When O-site Se (Se_{O}) in anatase (titanium(IV) oxide) is calculated with r²SCAN with HSE06 band edges, the ZPL of the conduction-band-to-defect transition (initial charge state +5) is 1.86 eV, the E_rel (e⁻ capture at q = +5) is 1.08 eV, the mean phonon energy of the q → q − 1 electron-capture transition with q = +5 is 52 meV, the lower bound on the Huang–Rhys factor S for electron capture in charge state +5 is 20.6, the classical barrier for electron capture by multiphonon emission at a center of charge +5 is 0.14 eV and the photoluminescence linewidth at room temperature for recombination of a conduction-band electron with the defect in charge state +5 is 0.64 eV.